{"compound": "β-Si3N4", "system": "Mn dopant on a Si site (MnSi), ground-state configuration in each charge state", "method": "r²SCAN", "remark": "the supercell may bias an open shell's anisotropy; not checked against measurements", "lowest principal elastic dipole moment at charge -2 and EF = Ev (positive sign: defect expands the lattice) [eV]": 13.5, "elastic dipole P_mid (intermediate eigenvalue, positive for outward expansion of the crystal), charge -2, EF = VBM [eV]": 20.5, "largest principal value of the elastic dipole tensor in charge state -2 with the Fermi level at the VBM (positive for lattice expansion) [eV]": 21.5}
{"compound": "Al", "space_group": "Fm-3m", "system": "exchange of a solute Hf atom with a neighboring Al vacancy, hop length 2.83 Å, hop vector (0, 0.5, 0.5) in units of the lattice vectors a, b, c", "method": "LAK + a wind-force scattering model", "remark": "the same calculation in r2SCAN missed its lab check", "K (= Z*w·ρ, j ∥ jump direction, negative along the electron flow) [micro-ohm cm]": -623}
{"compound": "Ru(PF3)2 adsorbed on Ru/Si-terminated CsCl-type RuSi(110)", "method": "rev-vdW-DF2", "q_Bader(ads) [e]": -0.69, "adsorbate-induced work function change, one adsorbate per 0.97 nm² [eV]": 0.57, "highest-frequency harmonic mode of the adsorbate [cm-1]": 846}
{"compound": "an isolated pair of neutral He and Mg atoms", "system": "lowest electronic state found, positive if the Mg end is positive", "method": "scalar-relativistic r2SCAN", "electric dipole moment μ(r = 0.6 Å) [D]": -2.92, "electric dipole moment μ(r = 0.7 Å) [D]": -3.03, "electric dipole moment μ(r = 0.8 Å) [D]": -3.19, "electric dipole moment μ(r = 0.9 Å) [D]": -3.39, "electric dipole moment μ(r = 1 Å) [D]": -3.58, "electric dipole moment μ(r = 1.1 Å) [D]": -3.72}